DFT results

Lu+Nb co-substituted HfO2 with the tetragonal P42/nmc structure (cation-site fractions: 6.25% Lu, 6.25% Nb), 0 GPa, Hf28Lu2Nb2O64 quasirandom supercell, single configuration by DFT-PBEsol (remark: not checked against measurements; the tetragonal cell is distorted, and is tetragonal only on average; the cell is held, and may deform if free) -> average ion-clamped dielectric constant ε∞ 5.22
hydroxylated m-HfO2(-111) slab with 2.3 singly coordinated and 2.3 bridge-bonded OH groups per nm² of surface, Xe atom (bonded to Hf of the surface) of reacted XeF2 (split into Xe (on Hf) and 2 × F (on Hf)), adsorption density 0.76 nm⁻² by r²SCAN ΔSCF on r²SCAN+rVV10 geometries (remark: its lab check passed, but had no case like this; other products may be lower) -> Xe 3d5/2 XPS peak position on a binding-energy scale zeroed at the adsorbate-free surface's vacuum level and calibrated with one measured line 675.69 eV
wurtzite GaN, germanium–hydrogen complex (Ge_Ga–H_i), spin-polarized, total moment 0 μB at charge state +2 and 1 μB at charge state +1, not the lowest-energy structure but a metastable one at charge state +2 by HISS (remark: one charge is never the lowest (negative U); the pair isn't bound at some charges; from an extrapolated curve; such barriers missed their lab check, and real ones can be far lower) -> classical thermal barrier for electron capture from the 1D configuration-coordinate model, starting charge state +2 0.11 eV, Marcus barrier height for electron trapping at the defect with charge +2 0.03 eV, Marcus barrier for hole capture in charge state +1 0.12 eV
SiH* → H* + Si* on F-precovered Mo(110) (10.7 F/nm²), A = 1.12 nm² by r²SCAN+rVV10//rev-vdW-DF2 (remark: the same calculation in rev-vdW-DF2 missed its lab check on clean surfaces' barriers; the layer rearranges into a higher form than its reference, and a lower one may exist; the layer has a lower arrangement that the search missed; the saddle is mainly another motion than the bond's breaking) -> ETS − EIS, with the adsorbed reactant as initial state 0.29 eV, reverse barrier referenced to the products adsorbed separately 0.42 eV
formation of Rh(C2H5)ClI(CO)2 from RhCl(CO)2 and CH3CH2I by gas-phase oxidative addition by ωB97X-D3(BJ) -> Rh Hirshfeld charge (product) 0.31 e
fluorine substituting for oxygen in amorphous InGaZnO4 generated with a cooling rate of 270 K/ps, Fermi level at the conduction band edge, reference states ½F2 and ½O2, oxygen site with original nearest neighbors Ga (1.80 Å) and In (2.16, 2.17 Å) by DFT-r2SCAN (remark: a learned potential made the glass; not checked against measurements; one site in one model; in a larger cell the conduction band may take its electrons) -> E_form, charge state -1 0.11 eV
amorphous Al2O3 surface with an OH density of 7.2 nm⁻², MoO2Cl2 adsorbed on a full inhibitor layer of butylphosphonic acid (bound by BuPO3H2 + OH* → PC4H10O3* + H2O; 5.4 per nm²), supercell area of 1.11 nm² by rev-vdW-DF2//r²SCAN+rVV10 (remark: not checked against measurements; one patch of a glass that a learned potential made; the reference layer relaxed to a lower form; the slab has a lower form) -> adsorption energy for molecular (undissociated) adsorption, negative if favourable -0.31 eV
the reaction SiF2N(CH3)2* → SiFN(CH3)2* + F* on Si-terminated tetragonal MoSi2(112) by harmonic transition-state theory on rev-vdW-DF2 (remark: this method missed its lab check on barriers; the surface itself rearranges) -> log10 of the reverse reaction rate per site in s⁻¹ at unit coverages and 300 °C 8.5
the 180° domain wall on (10-10) in wurtzite ZnSe, the zigzag inversion boundary IDB* by r²SCAN+rVV10 (remark: not checked against measurements; small changes of the gap are unreliable) -> theoretical energy band gap (of a single domain, on the supercell's k-mesh) 1.93 eV, theoretical energy band gap (with the walls, on the supercell's k-mesh) 1.97 eV, ΔE_VBM relative to a single domain -0.01 eV, CBM shift with respect to the single domain 0.03 eV
Si–C bond cleavage in the SiC or SiCO cluster model Si(OH)3-CH2SiH3 by HF2⁻ in aqueous solution, 1 further explicit water, etchant at 1 mol/L, associative path by DLPNO-CCSD(T)/CBS//B3LYP-D4 plus ωB97M-V/SMD solvation (remark: this method missed its lab check; B3LYP-D4 and ωB97M-V disagree, so the saddle may be misplaced; with so few waters the separated reactants lie too high, so the etchant seems too reactive) -> ΔG‡ at 25 °C (maximum rise in G from the reactants or any prior minimum) 137.6 kJ/mol, log10 of the reaction rate per bond in 1/s from the Eyring equation at 25 °C with 1 M etchant -11.3
CH3NCH(O)O* → CH3NCHO* + O* on Cu(111) by harmonic transition-state theory on r²SCAN+rVV10//rev-vdW-DF2 (remark: the same calculation in rev-vdW-DF2 missed its lab check on barriers) -> log10 of the rate constant of the forward reaction in s⁻¹ at 200 °C 10.8, log10 of the rate constant of the forward reaction in s⁻¹ at 300 °C 11.1, log10 of the rate constant of the forward reaction in s⁻¹ at 400 °C 11.4, log10 of the reverse reaction rate per site in s⁻¹ at unit coverages and 300 °C 0.7
amorphous Si2N2O with 1.7 NH2, 3.4 OH and 3.4 NH per nm², inhibitor layer of butanethiol (bound by BuSH + NH2* → C4H9S* + NH3), 1.18 nm² cell by HSE06-D3(BJ)//r²SCAN+rVV10 (remark: r2SCAN+rVV10 missed its lab check on layers' densities and losses; another form might fill its gaps; one patch of a glass that a learned potential made; the slab has a lower form; this layer may not form) -> saturation density of molecules, until sites are exhausted or further molecules bind over 0.6 eV more weakly than the first 1.7 molecules per nm²
Ga DB backed by three N atoms near the interface of SiO2 with the polar faces of Al0.25Ga0.75N, 0.6 Å into the Al0.25Ga0.75N from interface 1, the metal face, (0001), of Al0.25Ga0.75N against SiO2, total charge 0, reaction: Ga• + H2O → Ga-OH + H by RPBE (remark: one path at one site in one model; the released atom ends up bonded, not free; may include a change elsewhere in the stack; the reactants have a lower arrangement; not checked against measurements) -> formation energy of the initial state from the neutral dangling bond and gas-phase H2O -0.51 eV
CaCu4P2 [P42/mnm], r2SCAN structure by PBEsol + Boltzmann transport with a constant relaxation time (remark: the same calculation in r2SCAN missed its lab check on Hall coefficients for a constant mean free path; so anisotropic that a polycrystal's value can lie far from the mean) -> ordinary low-field Hall coefficient RH for B ∥ a at 295 K (negative for electrons) 4.04 ×10⁻¹⁰ m³/C, ordinary Hall coefficient R0 in the low-field limit (T = 295 K, H ∥ c, negative for electrons) -19.1 ×10⁻¹⁰ m³/C, ordinary RH at 295 K (low-field limit, directional average, negative if electron-like) -3.67 ×10⁻¹⁰ m³/C
cubic BN, nitrogen self-interstitial, energetically preferred configuration in each charge state by DFT-HSE06 (remark: not checked against measurements) -> ε(0/-1) − E_VBM at ΔV/V = -1.5% (hydrostatic) 3.402 eV, ε(0/-1) − E_VBM at ΔV/V = +1.5% (hydrostatic) 3.333 eV, charge transition level ε(0/-1) relative to the VBM at -2% biaxial strain in the (001) plane, most favorable defect orientation 3.248 eV, charge transition level ε(0/-1) relative to the VBM at +2% biaxial strain in the (001) plane, most favorable defect orientation 3.235 eV, ε(0/-1) − E_VBM for the lowest-energy orientation under [110] uniaxial stress at -1% strain 3.313 eV, ε(0/-1) − E_VBM for the lowest-energy orientation under [110] uniaxial stress at +1% strain 3.333 eV
β-Si3N4(0001) with NH2 and NH coverages of 6.0 and 6.0 nm⁻², etch step (*N)2(*NH)SiBr + HF(g) → (*N)2SiBrF···*NH2 (HF adding across the Si-N back bond (to *NH)), in-plane cell area of 1.50 nm² by HSE06-D3(BJ)//r²SCAN+rVV10 (remark: not checked against measurements) -> initial-state adsorption energy Ead (negative for binding) -0.62 eV
gas-phase reaction GaH2Cl → GaH2 + Cl by a collision-limit estimate on ωB97M-V//PBE0-D3(BJ) (remark: not checked against measurements) -> log10 of the upper limit to the high-pressure-limit rate constant (s⁻¹) at 200 °C -32.6, log10 of the upper limit to the high-pressure-limit rate constant (s⁻¹) at 300 °C -24.1, log10 of the upper limit to the high-pressure-limit rate constant (s⁻¹) at 400 °C -18.1
cubic CoSi2 [Fm-3m], copper substitutional on silicon by DFT-PBEsol (remark: not checked against measurements) -> defect formation energy relative to the lowest-energy Cu site at the Co-rich limit where a native defect becomes spontaneous 0.97 eV, defect formation energy relative to the lowest-energy Cu site at the Si-rich limit where a native defect becomes spontaneous 2.25 eV, relative formation energy of Cu (most stable site = 0) at chemical potentials midway between the two limits 1.61 eV
short-circuited SrIrO3/PbTiO3/SrIrO3 (001) capacitor with a tetragonal P4mm film and SrO-terminated electrodes, 17 cation planes with TiO2 outermost, SrIrO3 (Pm-3m perovskite) strained to the film's in-plane cell, sharp-interface monodomain model by TASK on r²SCAN+rVV10 geometries (remark: the same calculation in r2SCAN+rVV10 missed its lab check; carriers spilled into the film in r2SCAN+rVV10, so barriers and fields reflect a pinned band edge, not the interface; includes any change in the interface's bonding) -> change in electron Schottky barrier height on polarization reversal (P away from minus toward the electrode) 1.66 eV
the reaction Zr(N(CH3)2)4* + H* → Zr(N(CH3)2)3* + HN(CH3)2* on Si-terminated ZrSi2(021) (axes c < a < b) by RPBE//rev-vdW-DF2 (remark: this method puts whole depositions too far uphill) -> reaction energy with each species adsorbed separately -0.21 eV
N vacancy near the interface of Si3N4 on polar GaN surfaces, 5.5 Å into amorphous Si3N4 from interface 1 (Ga face, (0001), of GaN), site bonded to 3 Si by HISS (remark: one site in one model; includes a wider rearrangement of the stack; the defect moves or rebonds away from this site; not converged with the cell's size; the same calculation in HSE06 missed its lab check) -> +1/-1 CTL relative to the GaN VBM 2.74 eV
Al3Sc [Pm-3m], free-standing 1.89 nm thick (111) film, 8 atomic layers, 300 K, current along [10-1] by DFT-r2SCAN (remark: not checked against measurements) -> Sharvin conductance per width GSh/W at a Fermi-level offset of -0.2 eV 10.9 G₀/nm, Sharvin conductance per width GSh/W at a Fermi-level offset of -0.1 eV 11.0 G₀/nm, Sharvin conductance per width GSh/W at a Fermi-level offset of +0.1 eV 8.59 G₀/nm, Sharvin conductance per width GSh/W at a Fermi-level offset of +0.2 eV 9.12 G₀/nm
C-type Sc2O3, vacancy–hydrogen complex (V_Sc–H_i), charge -2, on the Sc site with 6 O at 2.08 to 2.16 Å, atom: Sc with 6 O at 1.99 to 2.22 Å, 3.2 Å from the defect by DFT-r2SCAN -> ground-state q_Bader(Sc) 2.07 e, Bader charge difference Δq of Sc (defective minus pristine crystal) -0.01 e
amorphous gallium zinc oxide with an atomic Ga:Zn ratio of 1:1, Ga atom (neighbours O at 1.84, 1.84 and 1.88 Å; nearest metal Zn at 2.80 Å; 4.36 Å from the defect) with the most spin in its sphere at an O vacancy holding one H (charge 0; as H on metal; the missing O was bonded to 1 Ga and 3 Zn; nearest metals Zn at 1.7 Å, Zn at 2.0 Å, Ga at 2.2 Å, Zn at 2.3 Å and Ga at 3.3 Å) by LAK on r²SCAN geometries (remark: not checked against measurements; a learned potential made the glass; the isotropic part lacks core polarization; this form is never the stable one in HSE06) -> isotropic average Tr(A)/3 of the ⁶⁹Ga hyperfine tensor 2159 MHz, ⁶⁹Ga principal hyperfine coupling (smallest in magnitude) 2076 MHz, intermediate-magnitude principal value of the ⁶⁹Ga hyperfine tensor 2079 MHz, largest-magnitude ⁶⁹Ga A-tensor principal component 2321 MHz
interstitial H near the interface of amorphous HfO2 on amorphous In2O3, 0.5 Å into the amorphous HfO2 from interface 2, bonded to 1 O at charge +1, bonded to 2 In at charge -1, Fermi level at the VBM of amorphous In2O3, against H2 molecules by DFT-r2SCAN (remark: one site in one model; not checked against measurements) -> E_form(q = 0) 2.47 eV
amorphous In-Ga-Zn-O (In:Ga:Zn = 10:1:1), O atom (of those within 4 Å) whose 1s level changes most at interstitial H (charge -1) by HSE06 on r²SCAN geometries (remark: such values missed their lab check; a learned potential made the glass; some sites include a lasting rearrangement of the glass; most sites probably have a lower form) -> site-averaged magnitude of C_Q for ¹⁷O (15 sites) 3.54 MHz, smallest absolute ¹⁷O quadrupole coupling constant C_Q among 15 sites 1.43 MHz, maximum magnitude of the ¹⁷O quadrupolar coupling constant C_Q over 15 sites 5.80 MHz, standard deviation (1σ) of the magnitude of the ¹⁷O quadrupolar coupling constant C_Q over 15 sites 1.39 MHz, size of the quadrupole coupling C_Q of ¹⁷O (mean over the 6 sites where it's bonded to 3 In) 4.52 MHz, average magnitude of C_Q = e²qQ/h for ¹⁷O over the 4 sites with a bonding environment of 3 In and 1 Ga 2.99 MHz
4H-SiC [P63mc], Re on Si's site, on the quasi-cubic site of Si, net spin 1 μB at charge +2 and 2 μB at charge +1 by HISS (remark: such values missed their lab check) -> Eem for electron capture at q = +2 (vertical, if radiative) 3.05 eV, vertical excitation energy from the VBM to the defect level, initial charge state +2 0.63 eV
hexagonal Ru [P63/mmc], C_i diffusion by RPBE on rescaled r²SCAN geometries (remark: the same calculation in r2SCAN missed its lab check on diffusivities) -> diffusion barrier along [001] without ZPE correction 1.41 eV, activation energy for migration parallel to [001] including r2SCAN zero-point energy 1.40 eV
hexagonal wurtzite AlN, (0001) film, +1% epitaxial strain by DFT-r2SCAN (remark: not checked against measurements) -> open-circuit longitudinal sound velocity along the c axis 10.96 km/s
an isolated pair of neutral S and Rh atoms, lowest electronic state found, head-on collision, by centre-of-mass energy by scalar-relativistic LDA (remark: not checked against measurements) -> apsis of the collision at 1 eV 1.536 angstrom, apsis of the collision at 3 eV 1.490 angstrom, apsis of the collision at 10 eV 1.380 angstrom, apsis of the collision at 30 eV 1.215 angstrom, apsis of the collision at 100 eV 0.993 angstrom, apsis of the collision at 300 eV 0.783 angstrom
barium–osmium neutral-atom pair in isolation, lowest state found, E(AB) − E(A) − E(B) by scalar-relativistic ωB97M-V (remark: not checked against measurements; lacks spin-orbit coupling, which matters here) -> V(r = 2 Å) 0.221 eV, V(r = 2.2 Å) -1.278 eV
orthorhombic Si2CN4 [Aea2], germanium substitutional on carbon by DD-RSH-CAM (remark: this charge state isn't settled) -> shortest Ge–N separation, defect charge +2 1.72 angstrom, Ge off-site displacement, q = +2 0.96 angstrom, shortest Ge–N separation, defect charge +1 1.67 angstrom, Ge off-site displacement, q = +1 1.01 angstrom, shortest Ge–N separation, defect charge 0 1.63 angstrom, Ge off-site displacement, q = 0 0.15 angstrom